Simulation summary

Compound  Space group  Theory  Result
CuVO₃  Cm, no. 8  r2SCAN meta-GGA  electron effective mass m* 2.10 m_0
C₁₀H₁₄O₃  P2₁, no. 4  r2SCAN+rVV10  C11 20.9 GPa; C12 9.5 GPa; C13 7.8 GPa; C22 18.2 GPa; C23 2.9 GPa; C33 30.8 GPa
CaAuSi  P6̄m2, no. 187  r2SCAN meta-GGA  lightness in the CIE L*a*b* color space 75; CIELAB red-green coordinate a* 2; b* (CIELAB color) -4; CIELAB chroma 5
ZrTi2Au  Ama2  r2SCAN meta-GGA  formation energy -0.35 eV/atom
Li₄AlAsO₆  C2, no. 5  r2SCAN shifted to the HSE06 gap  refractive index at 589 nm normal to the ab plane 1.74; refractive index along the b axis at 589 nm 1.77; index of refraction for a-polarized light (589 nm) 1.77
Ba2Ir2Al3  C2/m  r2SCAN meta-GGA  PDOS(E_F) of barium 5d orbitals per eV per atom of Ba 0.51; PDOS(E_F) of iridium 5d orbitals per eV per atom of Ir 0.33; PDOS(E_F) of aluminum 3p orbitals per eV per atom of Al 0.37
RbKCaF₄  I4mm, no. 107  r2SCAN meta-GGA  d_NN(Ca–F) 2.20 Å; d_NN(K–F) 2.61 Å; d_NN(Rb–F) 2.63 Å
Ti₄AlSn  C2/m, no. 12  r2SCAN meta-GGA  C11 219 GPa; C12 76.4 GPa; C13 66.5 GPa; C22 200 GPa; C23 98.8 GPa; C33 198 GPa